Relaxed structures from a DFT study of an O vacancy near the interface of HfO2 on Ga-terminated GaAs(001)

They can include metastable forms and reference structures, such as a clean host or a free molecule. Learned potentials proposed many of the starting structures, and made any amorphous part.

A periodic cell (As80Ga96H4Hf76O173), relaxed in HSE06:
429
Lattice="11.3358 11.3358 0 -11.3358 11.3358 0 0.2078 -0.655 27.7449" pbc="T T T"
Ga 5.508 8.313 0.247
Ga 3.359 10.845 0.223
Ga -7.931 10.865 0.189
Ga 8.308 11.702 0.246
Ga -5.747 8.34 0.26
Ga -0.265 3.049 0.379
Ga -5.363 13.992 0.414
Ga 5.912 14.017 0.445
Ga -0.281 14.365 0.366
Ga 2.508 5.554 0.457
Ga 2.521 16.899 0.469
Ga 0.384 8.161 0.577
Ga 0.414 19.509 0.575
Ga -2.643 5.572 0.792
Ga -2.636 16.911 0.774
As -4.075 9.799 1.496
As 7.193 9.776 1.539
As -6.943 12.607 1.645
As 4.342 12.616 1.66
As -1.434 12.663 1.68
As 4.23 18.234 1.737
As -1.394 1.374 1.757
As 4.211 6.882 1.754
As -9.636 9.829 1.753
As 1.667 9.817 1.768
As 1.358 4.064 1.899
As 1.346 15.404 1.883
As -4.166 15.477 1.934
As -1.21 7.036 2.028
As 7.153 15.481 1.951
As -1.198 18.379 2.007
Ga -5.483 11.14 3.042
Ga -11.193 11.246 3.078
Ga 5.801 11.175 3.076
Ga 0.107 11.28 3.052
Ga -8.384 13.988 3.135
Ga -5.643 5.608 3.228
Ga 2.911 8.341 3.249
Ga -2.775 8.531 3.161
Ga 8.595 8.526 3.171
Ga 2.917 14.005 3.154
Ga -5.628 16.928 3.217
Ga 2.93 19.678 3.244
Ga -2.742 2.718 3.299
Ga -2.717 14.024 3.254
Ga 0.111 5.547 3.398
Ga 0.111 16.882 3.392
As -4.165 7.03 4.581
As 7.172 7.034 4.569
As -6.952 9.809 4.56
As 4.366 9.806 4.569
As -1.289 9.884 4.564
As -9.818 12.622 4.575
As -4.164 12.586 4.584
As 1.496 12.619 4.577
As 7.158 12.591 4.605
As -7.015 15.457 4.593
As 4.31 15.462 4.598
As -1.281 21.22 4.581
As -1.352 4.13 4.721
As 1.545 6.974 4.731
As -1.356 15.458 4.701
As 1.549 18.313 4.72
Ga 0.119 2.698 6.04
Ga -2.794 5.593 6.048
Ga -5.572 8.416 6.021
Ga 0.074 8.438 6.029
Ga 5.764 8.415 6.018
Ga -8.397 11.196 5.994
Ga -2.713 11.246 6.024
Ga 2.921 11.204 5.998
Ga 8.619 11.247 6.036
Ga -5.56 14.043 5.991
Ga 0.109 14.037 6.04
Ga 5.759 14.055 6.004
Ga -2.787 16.922 6.034
Ga 0.086 19.763 6.038
Ga 2.963 5.536 6.083
Ga 2.957 16.878 6.087
As 1.522 4.118 7.448
As -1.347 7.007 7.429
As -4.149 9.827 7.424
As 7.183 9.825 7.426
As -6.984 12.637 7.4
As 4.342 12.637 7.404
As 1.517 15.454 7.448
As -1.348 18.337 7.427
As -1.308 1.316 7.475
As -4.181 4.146 7.47
As -6.965 6.993 7.471
As 4.372 6.991 7.469
As -9.824 9.822 7.471
As 1.504 9.821 7.472
As -1.312 12.651 7.474
As -4.178 15.481 7.462
Ga 2.977 2.724 8.832
Ga 0.079 5.558 8.806
Ga -2.765 8.411 8.846
Ga 8.571 8.406 8.845
Ga -5.567 11.245 8.836
Ga 5.763 11.247 8.838
Ga 2.97 14.063 8.836
Ga 0.076 16.889 8.809
Ga 0.09 -0.102 8.908
Ga -2.727 2.738 8.891
Ga -5.571 5.585 8.911
Ga 5.768 5.581 8.906
Ga -8.408 8.393 8.893
Ga 2.925 8.393 8.89
Ga 0.086 11.237 8.909
Ga -2.727 14.071 8.889
As 1.495 18.247 10.247
As 1.576 1.336 10.258
As 4.338 4.147 10.292
As -1.309 4.191 10.291
As 1.495 6.914 10.25
As -4.152 7.029 10.313
As 7.182 7.027 10.311
As -6.963 9.841 10.281
As -1.398 9.822 10.284
As 4.368 9.84 10.281
As 9.937 9.822 10.278
As -4.163 12.639 10.289
As 7.17 12.642 10.287
As 1.572 12.672 10.261
As -1.311 15.521 10.294
As 4.335 15.484 10.294
Ga 0.211 2.803 11.637
Ga 0.014 8.322 11.583
Ga 0.209 14.135 11.644
Ga 0.014 19.657 11.574
Ga 2.893 5.519 11.734
Ga -2.724 5.623 11.713
Ga -5.562 8.461 11.747
Ga 5.772 8.461 11.745
Ga -8.362 11.273 11.7
Ga 2.971 11.273 11.702
Ga -5.56 14.077 11.693
Ga 5.775 14.082 11.695
Ga 2.889 16.854 11.736
Ga -2.726 16.955 11.711
Ga -2.851 11.173 11.777
Ga 8.483 11.175 11.771
As -1.244 1.35 12.894
As -9.828 9.705 12.862
As 1.508 9.707 12.873
As -1.242 12.681 12.904
As -7 6.998 13.045
As 4.336 6.998 13.049
As -4.157 4.229 13.122
As -4.158 15.558 13.121
As -1.372 7.024 13.184
As -6.954 12.717 13.174
As 4.377 12.721 13.172
As -1.371 18.361 13.173
As 1.521 4.124 13.263
As -4.274 9.805 13.349
As 7.058 9.813 13.341
As 1.517 15.46 13.267
Ga -0.176 10.88 14.085
Ga 11.162 10.884 14.067
Ga -2.728 2.642 14.255
Ga -2.73 13.972 14.26
Ga 2.791 8.297 14.396
Ga 2.791 19.637 14.388
Ga 5.577 5.49 14.486
Ga 0.282 5.852 14.518
Ga 5.581 16.839 14.491
Ga 0.274 17.191 14.516
Ga 3.268 3 14.651
Ga -2.644 8.505 14.722
Ga 8.693 8.511 14.697
Ga -5.325 11.673 14.685
Ga 6.006 11.68 14.682
Ga 3.269 14.34 14.653
O -3.736 12.602 14.922
O 7.59 12.617 14.917
O -1.525 9.955 14.975
O 9.806 9.966 14.955
O 1.647 6.994 15.101
O 1.652 18.322 15.09
O 4.288 4.405 15.32
O 4.299 15.741 15.319
H -7.965 9.277 15.444
H 3.369 9.278 15.452
O -10.784 11.228 15.735
O 0.543 11.223 15.755
O -2.293 2.982 16.054
O -2.303 14.318 16.059
O -5.395 6.111 16.2
O 5.947 6.087 16.197
O -8.22 13.374 16.175
O 3.109 13.38 16.177
O -0.238 5.445 16.271
O -0.255 16.793 16.273
O -3.11 7.819 16.41
O 8.225 7.805 16.376
O -0.423 8.134 16.536
O -5.515 12.189 16.483
O 5.815 12.189 16.48
O -0.422 19.477 16.501
O 5.513 9.111 16.836
O -5.839 9.126 16.86
Hf -0.864 10.199 16.974
Hf 10.469 10.205 16.952
Hf -9.685 12.269 17.025
Hf 1.648 12.273 17.037
Hf -3.515 12.8 17.025
Hf 7.815 12.805 17.018
O 0.773 2.786 17.144
O 0.758 14.121 17.143
Hf 1.426 18.372 17.149
Hf 1.424 7.036 17.164
O 3.49 7.275 17.186
O -8.021 11.13 17.181
O 3.312 11.13 17.172
O -2.58 11.157 17.229
O 8.751 11.163 17.212
O 3.488 18.618 17.199
Hf -0.931 3.842 17.284
Hf 4.231 5.263 17.272
Hf -0.938 15.181 17.288
Hf 4.232 16.603 17.268
Hf -4.937 7.585 17.525
Hf 6.412 7.566 17.502
O 2.205 5.159 17.649
O 2.203 16.493 17.627
O 1.718 8.996 17.828
O 1.701 20.336 17.803
Hf -1.607 7.351 17.931
Hf -7.539 9.342 17.902
Hf 3.82 9.339 17.868
Hf -1.603 18.681 17.888
Hf -6.793 12.722 17.959
Hf 4.534 12.727 17.96
O 0.026 0.306 18.188
O 0.036 11.631 18.218
O -2.072 5.326 18.313
O -7.27 14.816 18.274
O 4.069 14.826 18.272
O -2.091 16.665 18.304
O -2.194 2.353 18.582
O -4.8 13.309 18.641
O 6.529 13.303 18.639
O -2.187 13.677 18.588
O -5.987 6.064 18.73
O 5.346 6.073 18.727
O -1.04 20.51 18.739
O -1.029 9.178 18.773
Hf 1.977 14.898 18.844
Hf 1.981 3.557 18.855
O 0.21 6.952 18.889
O -3.428 7.821 18.945
O 7.914 7.81 18.911
O 2.482 12.888 18.942
O 0.204 18.294 18.863
O -8.858 12.871 18.961
O -0.086 3.852 19.198
O -6.428 11.165 19.191
O 4.889 11.156 19.181
O -0.087 15.223 19.192
O -6.3 8.452 19.383
O 4.999 8.464 19.384
Hf 0.885 8.972 19.694
Hf 0.87 20.304 19.669
Hf -0.757 1.148 19.85
Hf -0.765 12.465 19.874
O 2.524 7.34 20.091
O -8.624 10.068 20.057
O 2.688 10.093 20.134
O 2.532 18.657 20.071
Hf -1.724 4.698 20.193
Hf -1.736 16.058 20.186
Hf -3.693 13.466 20.3
Hf 7.64 13.458 20.296
O 8.817 11.797 20.436
Hf -6.827 6.748 20.545
O -2.534 11.793 20.453
O 2.263 4.598 20.588
Hf 4.507 6.761 20.551
O 2.261 15.919 20.59
O 0.212 10.744 20.723
O 0.212 22.087 20.67
O -3.633 4.111 20.84
Hf -6.471 9.985 20.817
Hf 4.843 9.998 20.819
O -3.638 15.456 20.842
Hf -3.438 8.041 20.89
Hf 7.902 8.058 20.855
O 0.785 13.219 21.049
O 0.787 1.878 21.053
O -1.616 2.75 21.096
O -2.079 6.539 21.102
O -1.612 14.104 21.084
O -2.092 17.881 21.107
Hf -9.054 11.762 21.151
O 5.015 4.761 21.315
O 6.752 9.699 21.308
Hf 2.237 11.739 21.251
O 5.021 16.072 21.309
O -4.91 6.788 21.374
O 6.434 6.803 21.361
O -4.585 9.688 21.387
Hf 1.433 6.392 21.506
O 0.438 8.186 21.544
O -0.2 16.45 21.537
Hf 1.447 17.735 21.507
O 0.444 19.52 21.523
O -0.204 5.08 21.553
O 9.232 9.399 21.63
O -2.116 9.409 21.655
O -7.856 13.517 21.716
O -4.616 12.501 21.814
O 6.707 12.489 21.797
O 3.461 13.492 21.753
O -6.977 8.342 21.96
O 4.375 8.342 21.981
Hf 3.379 4.066 22.237
O 4.098 11.234 22.207
O -7.21 11.261 22.151
Hf 3.381 15.391 22.231
Hf -3.277 10.982 22.305
Hf 8.064 10.963 22.267
Hf -4.673 4.932 22.435
O 3.21 6.217 22.447
Hf -0.069 14.513 22.42
Hf -4.673 16.294 22.438
O 3.23 17.546 22.437
Hf -0.081 3.118 22.46
Hf -0.278 21.199 22.631
Hf -0.327 9.828 22.654
O -9.731 10.75 22.765
O 1.525 10.759 22.892
Hf -1.314 6.274 23.088
O -1.413 11.589 23.084
Hf -1.313 17.668 23.091
O 1.622 3.888 23.233
O 9.891 11.525 23.165
O 1.633 15.257 23.235
O -3.362 6.219 23.325
O -3.366 17.583 23.344
Hf -6.624 12.808 23.383
Hf 4.719 12.805 23.409
O 0.668 6.433 23.536
O 0.671 17.784 23.534
O -1.425 4.229 23.572
O -4.998 14.396 23.571
O 6.36 14.374 23.579
O -1.407 15.597 23.557
O -1.273 8.274 23.724
O -1.247 19.668 23.733
Hf -7.179 7.646 23.854
Hf 4.147 7.632 23.869
O 0.342 1.962 24.028
O 0.376 13.323 23.978
O -5.754 5.631 24.074
O 5.557 5.647 24.062
O 7.664 10.276 24.086
O 3.893 3.418 24.199
O -3.539 10.306 24.184
O 3.909 14.755 24.202
O -6.971 9.763 24.446
O -5.271 8.014 24.499
O 2.28 8.317 24.546
O 4.373 9.766 24.476
O -8.343 12.449 24.51
O 3.002 12.453 24.541
O 2.303 19.639 24.535
O 6.036 7.999 24.563
Hf -8.9 10.386 24.701
Hf 2.498 10.387 24.734
O -5.417 12.026 24.792
O 5.905 12.043 24.85
O 0.152 21.558 24.782
O -0.113 10.217 24.907
Hf -0.763 12.138 25.036
Hf 1.914 2.916 25.087
Hf 1.929 14.289 25.097
Hf -0.781 0.708 25.151
O 3.338 6.141 25.239
O 3.35 17.472 25.228
O -2.194 2.162 25.323
O -1.746 6.298 25.297
Hf -3.972 6.512 25.269
Hf -5.13 9.84 25.297
Hf 6.219 9.837 25.317
O -2.192 13.515 25.273
Hf -4.213 13.682 25.335
Hf 7.129 13.682 25.348
O -1.729 17.648 25.293
Hf -3.955 17.869 25.292
Hf 1.389 6.567 25.425
Hf 1.405 17.917 25.419
O -3.585 4.385 25.523
O -3.58 15.733 25.514
Hf -1.498 4.252 25.597
O 0.597 4.578 25.588
Hf -1.494 8.727 25.614
Hf -1.493 15.621 25.582
O 0.611 15.923 25.582
Hf -1.441 20.129 25.634
Hf 4.742 4.693 25.694
Hf 4.749 16.042 25.709
O -3.408 8.334 26.115
O 7.961 8.377 26.115
O 0.514 13.154 26.42
O 0.517 1.793 26.46
O 9.569 10.671 26.477
O 0.047 7.899 26.554
O -8.845 10.614 26.616
O 2.446 10.603 26.641
O -5.614 14.397 26.634
O 0.084 19.253 26.555
O 3.085 3.888 26.656
O -5.484 6.248 26.695
O 5.851 6.237 26.701
O 5.726 14.399 26.653
O 3.091 15.227 26.661
O -3.974 12.306 27.125
O -6.209 9.273 27.156
O 5.077 9.257 27.191
O 7.31 12.265 27.22
H -3.091 5.889 27.491
O 1.76 6.311 27.52
H -3.081 17.243 27.479
O 1.775 17.649 27.515
O -1.3 3.724 27.591
Ga -2.609 10.975 27.56
O -1.298 15.066 27.567
